Mg2Zr3Pd3 (P63/mcm); r2SCAN; per-atom electron population of the occupied Zr(4d) states 3.0; occupied Zr 4d band center relative to the Fermi level -1.98 eV; per-atom electron population of the occupied Pd(4d) states 9.3; occupied Pd 4d band center relative to the Fermi level -3.80 eV
AgS4 (C2/m); r2SCAN+rVV10; per-atom electron population of the occupied Ag(4d) states 9.7; occupied Ag 4d band center relative to the Fermi level -4.26 eV; per-atom electron population of the occupied S(3p) states 4.2; occupied S 3p band center relative to the Fermi level -4.15 eV
Na3Cd3OsO8 (R-3m); r2SCAN; per-atom electron population of the occupied Cd(4d) states 9.9; occupied Cd 4d band center relative to the Fermi level -7.67 eV; per-atom electron population of the occupied Os(5d) states 4.9; occupied Os 5d band center relative to the Fermi level -5.98 eV; per-atom electron population of the occupied O(2p) states 5.1; occupied O 2p band center relative to the Fermi level -3.35 eV
Pt3Ag3Au (P63/m); r2SCAN; per-atom electron population of the occupied Pt(5d) states 9.1; occupied Pt 5d band center relative to the Fermi level -2.68 eV; per-atom electron population of the occupied Ag(4d) states 9.8; occupied Ag 4d band center relative to the Fermi level -4.40 eV; per-atom electron population of the occupied Au(5d) states 9.8; occupied Au 5d band center relative to the Fermi level -4.17 eV
Zn2IrY8 (C2/m); r2SCAN; per-atom electron population of the occupied Y(4d) states 2.2; occupied Y 4d band center relative to the Fermi level -1.50 eV; per-atom electron population of the occupied Ir(5d) states 8.0; occupied Ir 5d band center relative to the Fermi level -2.90 eV; per-atom electron population of the occupied Zn(3d) states 9.9; occupied Zn 3d band center relative to the Fermi level -7.28 eV
Pt2Ta3Ti3 (Pmm2); r2SCAN; per-atom electron population of the occupied Ti(3d) states 2.9; occupied Ti 3d band center relative to the Fermi level -1.51 eV; per-atom electron population of the occupied Ta(5d) states 4.1; occupied Ta 5d band center relative to the Fermi level -2.26 eV; per-atom electron population of the occupied Pt(5d) states 8.7; occupied Pt 5d band center relative to the Fermi level -4.39 eV
Cu2SrBa2 (P4/mbm); r2SCAN; per-atom electron population of the occupied Ba(5p) states 6.0; occupied Ba 5p band center relative to the Fermi level -14.29 eV; per-atom electron population of the occupied Cu(3d) states 9.9; occupied Cu 3d band center relative to the Fermi level -2.77 eV
La2NS (R-3m); r2SCAN; per-atom electron population of the occupied La(5d) states 1.6; occupied La 5d band center relative to the Fermi level -2.84 eV; per-atom electron population of the occupied La(4f) states 0.2; occupied La 4f band center relative to the Fermi level -2.61 eV; per-atom electron population of the occupied N(2p) states 4.0; occupied N 2p band center relative to the Fermi level -2.72 eV
Rh4MnLa2Ge3 (P-4m2); r2SCAN; per-atom electron population of the occupied La(5d) states 2.1; occupied La 5d band center relative to the Fermi level -2.62 eV; per-atom electron population of the occupied La(4f) states 0.2; occupied La 4f band center relative to the Fermi level -1.95 eV; per-atom electron population of the occupied Mn(3d) states 5.5; occupied Mn 3d band center relative to the Fermi level -3.05 eV
Al7Au3Ce (R-3c); r2SCAN; per-atom electron population of the occupied Ce(5d) states 2.5; occupied Ce 5d band center relative to the Fermi level -2.60 eV; per-atom electron population of the occupied Ce(4f) states 1.1; occupied Ce 4f band center relative to the Fermi level -0.29 eV; per-atom electron population of the occupied Au(5d) states 9.5; occupied Au 5d band center relative to the Fermi level -6.03 eV
AlPd6Sb2 (P-62m); r2SCAN; per-atom electron population of the occupied Sb(5p) states 3.3; occupied Sb 5p band center relative to the Fermi level -4.48 eV
CuAlTiS4 (Imma); r2SCAN; per-atom electron population of the occupied Cu(3d) states 9.7; occupied Cu 3d band center relative to the Fermi level -2.06 eV; per-atom electron population of the occupied Al(3p) states 1.7; per-atom electron population of the occupied Ti(3d) states 2.5; occupied Ti 3d band center relative to the Fermi level -3.40 eV; per-atom electron population of the occupied S(3p) states 4.7
CuLi7Si2 (Pnma); r2SCAN; per-atom electron population of the occupied Cu(3d) states 9.8; occupied Cu 3d band center relative to the Fermi level -3.22 eV; per-atom electron population of the occupied Si(3p) states 4.2; occupied Si 3p band center relative to the Fermi level -1.91 eV
GaIn2Ca4 (R-3m); r2SCAN; per-atom electron population of the occupied Ga(4p) states 2.5; occupied Ga 4p band center relative to the Fermi level -1.61 eV
YbPrS3 (Cmcm); r2SCAN; per-atom electron population of the occupied Pr(5d) states 1.7; per-atom electron population of the occupied Yb(5d) states 1.9; per-atom electron population of the occupied Yb(4f) states 13.3; occupied Yb 4f band center relative to the Fermi level -1.58 eV; per-atom electron population of the occupied S(3p) states 4.7; occupied S 3p band center relative to the Fermi level -1.93 eV
Mn2WTi3 (P4/mmm); r2SCAN; per-atom electron population of the occupied Ti(3d) states 2.9; occupied Ti 3d band center relative to the Fermi level -1.58 eV; per-atom electron population of the occupied W(5d) states 5.2; occupied W 5d band center relative to the Fermi level -1.80 eV; per-atom electron population of the occupied Mn(3d) states 5.7; occupied Mn 3d band center relative to the Fermi level -2.41 eV